HfPbNa2F8 [#82] | DFT (r2SCAN) | E_form: -3.36 eV per atom
Bi2GaAlO6 [Cm] | r2SCAN+rVV10 | ρ: 8.25 g/cm³ | formation energy with respect to competing phases: 33 meV/atom | cohesive energy: 4.90 eV per atom
HgBi2Na4O8 [#2] | DFT (r2SCAN) | calculated band gap: 1.33 eV
double perovskite CoSr2TeO6 | DFT (r2SCAN) | mean atomic volume: 12.6 A^3/atom
SrFe2O5 [Pbam] | DFT (r2SCAN) | mean atomic volume: 11.9 A^3/atom
GaGd3O6 [#36] | hybrid DFT (HSE06) | calculated minimum direct energy gap: 5.46 eV | ρ: 7.63 g/cm³
MoSeI [F-43m] | DFT (r2SCAN) | ρ: 6.70 g/cm³ | formation energy with respect to competing phases: 18 meV/atom | cohesive energy: 3.73 eV per atom
K2MgCdBr6 [C2/m] | DFT (r2SCAN) | calculated band gap: 3.45 eV
AuBrF [#72] | hybrid DFT (HSE06) | calculated minimum direct energy gap: 2.28 eV
CrGeNbO6 [#102] | r2SCAN+U | E_form: -2.45 eV per atom
Li2Se (dilithium selenide) [#186] | DFT (r2SCAN) | ρ: 2.90 g/cm³ | formation energy with respect to competing phases: 44 meV/atom | cohesive energy: 3.28 eV per atom [expt.: Li2Se (Fm-3m): cohesive energy 3.34 eV per atom (heats of formation); Li2Se (fluorite, Fm-3m): density 2.83 g/cm³ (X-ray)]
VMnSe2 [#58] | DFT (r2SCAN) | net magnetic moment μ: 0.00 Bohr magnetons per atom